Simulation summary

| formula | case | method | remark | result |
|---|---|---|---|---|
| c-Si | Pt(Si)-C(Si), charge -1, spin 1/2, about Cs symmetry, nucleus: Si with 1 Pt at 2.34 Å and 3 Si at 2.36 to 2.41 Å, 2.34 Å from the atom with the most spin, mean of 2 alike | hybrid DFT (HSE06) | - | site spin magnetisation (Voronoi-cell integration) 0.049 electrons; l = 0 projected spin population in the atom's PAW sphere 0.003 electrons; atomic p spin population ρp (PAW sphere) 0.009 electrons; d-orbital spin population in the atom's PAW sphere 0.003 electrons |
| polar orthorhombic (Pca21) ZrO2 with Mg on 3.12% of the cation sites and compensating vacancies on 1.56% of the O sites | stress-free, one quasi-random Zr31MgO63 cell, uniform polarization reversal with the polar and spacer layers swapping roles | DFT (r2SCAN) | not checked against measurements | activation barrier for ferroelectric switching 39.7 meV per formula unit; energy of the switched state relative to the initial state, with the dopant sites unchanged 18.8 meV per formula unit; Ps = ΔP/2 along the c axis 47.7 μC/cm2 |
| bare anatase TiO2(101) | C atom (in C2H6N; bonded to 3 H and N; one of 2 alike) of the adsorbed product of the step SiMe3(NMe2) → SiMe3* + NMe2*, coverage 0.86 per nm² | r2SCAN ΔSCF on r2SCAN+rVV10 geometries | its lab check passed, but had no case like this; the product may have lower forms | C 1s core-electron binding energy (CEBE) from the adsorbate-free substrate's vacuum level on a scale anchored to one measured line 290.53 eV |
| aqueous reaction Si(NH₂)₂F-NH₂ + OH⁻ (Si–N scission, SiN_x cluster model) | with 3 extra explicit water molecules and 1 M etchant, via an associative route | DLPNO-CCSD(T)/CBS//B3LYP-D4 plus ωB97M-V/SMD solvation | this method missed its lab check; in ωB97M-V/SMD it lies below a neighboring minimum, so is no barrier from that side | Gibbs free energy of TS3 (H transfer) relative to the separated reactants at 25 °C -3.8 kJ/mol; Gibbs free energy of the fourth transition state (Si-N bond cleavage) relative to the separated reactants at 25 °C -6.2 kJ/mol |